Calculated properties

formula & symmetry & case & experiment & theory & remark & result \\
\hline
Ge$_{4}$PdPt$_{3}$ & Pm, no. 6 & - & - & PBEsol & - & mean bond length at the Ge site for 8-fold coordination 2.684 Å \\
In3GaAl2Sb3As3 & Pm & 2 + 2 superlattice & - & MACE-MPA-0 (machine-learned potential) & - & Θ$_{D}$ (elastic) 227.9 K \\
HgSeTeZn & R3m, no. 160 & - & - & r2SCAN & doubtful: it includes the strain energy of another functional's geometry & E$_{form}$ -0.44 eV/atom \\
InS (indium(II) sulfide) & - & freestanding sheet, two layers, parallel, S over S & - & HSE06 & - & calculated electronic band gap 2.41 eV \\
BaCaClN & R3m, no. 160 & - & - & PET-MAD-S 1.6+D3(BJ) (machine-learned potential) & - & c$_{44}$ 30.93 GPa; highest Γ-point phonon frequency of the simulation cell 405.1 cm-1; Poisson's ratio (Voigt–Reuss–Hill average) 0.257; longitudinal acoustic velocity (polycrystalline average) 4.689 km s⁻¹; polycrystalline shear wave velocity 2.680 km s⁻¹; Θ$_{D}$ (elastic) 313.5 K \\
ordered GeS$_{0.5}$Se$_{0.5}$ & Cm, no. 8 & - & - & PBE & doubtful: the gap is so narrow that the bands may be inverted & m$_{e}$* 0.12 m0 \\
bulk Janus 3R-MoSSe & - & - & - & optB88-vdW & - & E$_{form}$ -0.85 eV/atom \\
LuO$_{3}$Y & P-3m1, no. 164 & 2 + 2 superlattice & - & MACE-MPA-0 (machine-learned potential) & - & cell volume per atom 13.3 Å³ per atom \\
Cu3RhN & Pm-3m & - & - & BLYP & - & cell volume per atom 12.1 Å³ per atom \\
GeSSe & - & freestanding sheet & - & PBEsol+D3(BJ) & doubtful & electron affinity χ 5.93 eV \\
Cs$_{2}$F$_{6}$HgPb & P4/mmm, no. 123 & 1 + 1 superlattice & - & PBEsol & - & cell volume per atom 21.2 Å³ per atom \\
PbSe (lead(II) selenide) & - & freestanding sheet, two layers, parallel, Pb over a hollow & - & rev-vdW-DF2 & doubtful & IP 6.10 eV \\
Cd2AsBr & - & sheet & - & r2SCAN & doubtful & IP 4.46 eV \\
ClIKLi & R3m, no. 160 & - & - & PET-MAD-S 1.6+D3(BJ) (machine-learned potential) & - & E$_{form}$ -1.92 eV/atom \\
AgAuO$_{4}$TlY & P3m1, no. 156 & 1 + 1 superlattice & - & r2SCAN & doubtful: it includes the strain energy of another functional's geometry & E$_{form}$ -1.53 eV/atom \\
LiNaNbO$_{6}$Ta & R3, no. 146 & 2 + 2 superlattice & - & PBE & - & hole effective mass (harmonic mean over directions) 2.472 m0 \\
STeW & - & freestanding sheet & - & PET-OMAD-S+D3(BJ) (machine-learned potential) & - & E$_{form}$ -0.28 eV/atom \\
LiNaSb$_{2}$Se$_{4}$ & Pmm2, no. 25 & 1 + 1 superlattice & - & PBE & - & E$_{form}$ -0.61 eV/atom \\
NiPdSe$_{2}$Te$_{2}$ & P2, no. 3 & 2 + 2 superlattice & - & PET-OMat-S (machine-learned potential) & - & arithmetic mean of the Voigt and Reuss shear moduli 22.11 GPa; Hill-averaged Young's modulus 57.85 GPa \\
GaS (gallium monosulfide) & - & freestanding sheet, two layers, parallel, S over Ga & - & PBE+D3(BJ) & - & electron affinity χ 3.91 eV \\
hexagonal close-packed metallic lithium & - & - & a = 3.111 Å (β (A3, hcp), below 78 K), density = 0.544 g/cm³ (hcp, 78 K, X-ray diffraction) & PBEsol & - & unit-cell edge length a 3.047 Å; c lattice constant 4.991 Å; crystal density 0.574 g cm⁻³; average distance from each atom to its closest neighbor 3.047 Å; mean bond length at the Li site for 12-fold coordination 3.050 Å \\
AlAs$_{2}$GaIn$_{2}$Sb$_{2}$ & Pmm2, no. 25 & 2 + 2 superlattice & - & PBEsol & - & E$_{form}$ -0.16 eV/atom \\
HfSeTe & - & freestanding sheet & - & vdW-DF2 & - & E$_{form}$ -1.02 eV/atom \\
ordered Mg$_{0.5}$Zn$_{0.5}$O & Pmc2$_{1}$, no. 26 & - & - & PBE & - & m$_{e}$* 0.26 m0 \\
SSeV & - & freestanding sheet, two layers, parallel, Se over S & - & PBE+D3(BJ) & - & total magnetic moment per atom 0.17 Bohr magnetons per atom \\
SnS2 & - & sheet, two layers, parallel, S over S & - & HSE06@PBE & - & IP 7.30 eV \\
Mg$_{3}$SSe$_{2}$ & I-4m2, no. 119 & - & - & PBEsol & - & m$_{e}$* 0.21 m0 \\
Fe2PdNi & P4/mmm & - & - & PBEsol & - & E$_{form}$ -0.03 eV/atom \\
ordered PtGe$_{0.5}$Si$_{0.5}$ & Pmc2$_{1}$, no. 26 & - & - & PBE & - & E$_{form}$ -0.55 eV/atom \\
GaInSSe & - & freestanding sheet, two layers, turned 180°, Se over a hollow & - & PBE+D3(BJ) & - & electron affinity χ 4.67 eV \\
Co$_{2}$Ge$_{2}$NiPtSi$_{2}$ & P4mm, no. 99 & 2 + 2 superlattice & - & PBEsol & - & crystal density 9.404 g cm⁻³; average distance from each atom to its closest neighbor 2.365 Å; unit-cell edge length a 3.214 Å; c lattice constant 19.59 Å; mean bond length at the Ni site for 6-fold coordination 2.388 Å; mean bond length at the Pt site for 6-fold coordination 2.492 Å \\
Al$_{2}$LaO$_{6}$Sb & P4/mmm, no. 123 & 2 + 2 superlattice & - & r2SCAN & - & crystal density 6.428 g cm⁻³; average distance from each atom to its closest neighbor 2.027 Å; unit-cell edge length a 3.759 Å; c lattice constant 15.02 Å; mean bond length at the La site for 12-fold coordination 2.667 Å; mean bond length at the Sb site for 12-fold coordination 2.646 Å \\